1. In2SeS in R3m, +1.12% shear strain between [1-100] and [0001]: DFT (LDA) lowest optical phonon frequency at Γ (imaginary shown as negative) 42.50 cm-1
2. Zr3Ge3N8 in C2: SevenNet-l3i5 (machine-learned potential) lowest optical phonon frequency at Γ (imaginary shown as negative) 75.02 cm-1
3. W2MoSi6 in C2/m, +0.5% biaxial strain in the (010) plane: DFT (r2SCAN) lowest optical phonon frequency at Γ (imaginary shown as negative) 130.5 cm-1
4. berndtite (SnS2) in P-3m1, +1.5% shear strain between [11-20] and [0001]: MACE-MPA-0+D3(BJ) (machine-learned potential) lowest optical phonon frequency at Γ (imaginary shown as negative) 199.3 cm-1
5. MgZnO2 in P3m1, -1.5% biaxial strain in the (0001) plane: DFT (LDA) lowest optical phonon frequency at Γ (imaginary shown as negative) 122.6 cm-1, orientationally averaged electronic relative permittivity ε_r,∞ 3.734, zero-frequency electronic refractive index (directional average) 1.932
6. AgO4I in I-42m, -1% biaxial strain in the (001) plane: PBE+D3(BJ) lowest optical phonon frequency at Γ (imaginary shown as negative) 69.27 cm-1
7. Ta3VS10 in P-4: PET-MAD-S 1.6 (machine-learned potential) lowest optical phonon frequency at Γ (imaginary shown as negative) 53.17 cm-1
8. NbTiGa6 in C2/m: PET-MAD-S 1.6 (machine-learned potential) lowest optical phonon frequency at Γ (imaginary shown as negative) 77.17 cm-1
9. AgIn in P4/mmm, +2.4% biaxial strain in the (001) plane: PET-OMat-S (machine-learned potential) lowest optical phonon frequency at Γ (imaginary shown as negative) 69.72 cm-1
10. ZrTi3O8 in P2, at 5 GPa: rigid-ion Morse (force field) lowest optical phonon frequency at Γ (imaginary shown as negative) 218.1 cm-1
11. TiMo3 in Pm-3n: EAM (force field) lowest optical phonon frequency at Γ (imaginary shown as negative) 160.6 cm-1
12. BaAl2TiO6 in I-42m: SevenNet-l3i5 (machine-learned potential) lowest optical phonon frequency at Γ (imaginary shown as negative) -238.2 cm-1